First-principles data

Calculations on the (101) surface of Y5Ru4Ni (P4/mmm) (6.6 Å film) with HSE06 (remark: doubtful: it includes the strain energy of another functional's geometry) yield a surface energy γ of 1.93 J/m^2.
Calculations on the (100) surface of Sc3NiC4 (Immm) (8.5 Å film) with HSE06 (remark: doubtful: it includes the strain energy of another functional's geometry) yield a surface energy γ of 2.16 J/m^2.
With WC, we obtain for the (110) facet of tetragonal Sc2HfGa (P4/mmm, #123) (4.5 Å film) (remark: doubtful: it includes the strain energy of another functional's geometry) a surface energy γ of 1.34 J/m^2.
With r2SCAN, we obtain for the (11-20) facet of trigonal AuSnBi (P3m1, #156) (6.3 Å film) (remark: doubtful: it includes the strain energy of another functional's geometry) a surface energy γ of 0.55 J/m^2.
With HSE06, we obtain for the (010) facet of monoclinic In2AlAs2Sb (Cm, #8) (8.6 Å film) a surface energy γ of 0.51 J/m^2.
With PBEsol, we obtain for the (100) facet of tetragonal AgCu (P4/nmm, #129) (8.5 Å film) a surface energy γ of 1.44 J/m^2.
Calculations on the (100) facet of tetragonal CaZn3Al (I4mm, #107) (4.2 Å film) with r²SCAN+D3(BJ) yield a surface energy γ of 1.16 J/m^2.
Calculations on the (100) facet of tetragonal MgNd2Ni2 (P4/mbm, #127) (3.7 Å film) with PBEsol+SOC yield a surface energy γ of 1.10 J/m^2.
Calculations on the (110) facet of monoclinic Ca2Nb2O7 (C2/m, #12) (5.5 Å film) with MACE-MPA-0 (machine-learned potential) yield a surface energy γ of 0.65 J/m^2.
Calculations on the (010) facet of monoclinic SrAuSbSe3 (P2_1/m, #11) (8.0 Å film) with r2SCAN (remark: doubtful: it includes the strain energy of another functional's geometry) yield a surface energy γ of 0.16 J/m^2.
Calculations on the (110) surface of Ca2PtAs2 (C2/m) (7.9 Å film) with HSE06 (remark: doubtful: it includes the strain energy of another functional's geometry) yield a surface energy γ of 0.98 J/m^2.
Calculations on the (001) surface of LuNiAl2 (Cmcm) (13.5 Å film) with LDA (remark: doubtful: it includes the strain energy of another functional's geometry) yield a surface energy γ of 2.07 J/m^2.